CoNi5Al2 (No. 139) by DFT (r2SCAN) -> calculated band gap 0.00 eV
calcium metavanadate (CaV2O6) (No. 12), uniaxially strained by -1.5% along [010], zero transverse strain by DFT (r2SCAN) -> mean distance to the nearest neighbour 1.777 Å, shortest distance from Ca to its first shell of neighbours 2.331 Å, longest distance from Ca to its first shell of neighbours 2.346 Å
AuPd2CuSn2 (P3m1), +1% uniaxial strain along [1-100] by HSE12 -> calculated band gap 0.00 eV
WNi8 (No. 139) by DFT (r2SCAN) -> density 11.03 g/cm³, mean distance to the nearest neighbour 2.480 Å, lattice constant a 7.463 Å, lattice constant c 3.533 Å, mean distance from the Ni site to its 12 nearest neighbours 2.490 Å
CrZrNbN3 (No. 107) by hybrid DFT (HSE06) -> net moment 0.41 μB/atom
h-ditungsten trinitride, +2.4% uniaxial strain parallel to [0001] by HISS+SOC -> density of states within about 0.2 eV of the Fermi level 0.272 states/eV per atom
Li5NCl2 (No. 71) by DFT (r2SCAN) -> hole mass (harmonic mean over directions) 3.151 m_e
Ti3S2Te4 (No. 156) by BEEF-vdW -> calculated band gap 0.00 eV
NaCl-type barium sulphide, biaxially strained by +1.6% in the (111) plane by r²SCAN0 -> calculated smallest direct gap 4.107 eV; vs observed: unstrained BaS (NaCl type, Fm-3m): smallest direct gap 3.94 eV (single crystal, 2 K, direct gap at X point)
Sn2InTe4 (No. 10) by r²SCAN+SOC -> density of states within about 0.2 eV of the Fermi level 0.362 states/eV per atom
GdPdGe (P-62m) by DFT (r2SCAN) -> net moment 2.39 μB/atom
Pd2Pt3Ni2 (No. 107) by PET-OMat-S (machine-learned potential) -> energy of formation -0.02 eV/atom
CrNi4Au3 (No. 139), using the CrPt4Au3 cell parameters by PBEsol+DMFT -> largest lasting moment of a d shell in the paramagnet 4.397 μB, largest instantaneous moment of a d shell 4.474 μB
K2CdSnI6 (No. 146) by DFT (r2SCAN) -> calculated band gap 1.52 eV
Cd3SeTe2 (No. 164) by DFT (r2SCAN) -> density 7.039 g/cm³, mean distance to the nearest neighbour 2.960 Å, lattice constant a 4.198 Å, lattice constant c 20.75 Å, mean distance from the Cd site to its 6 nearest neighbours 2.979 Å
FeCo3Ni12 (No. 123) by PBEsol+DMFT -> largest lasting moment of a d shell in the paramagnet 2.482 μB, largest instantaneous moment of a d shell 2.716 μB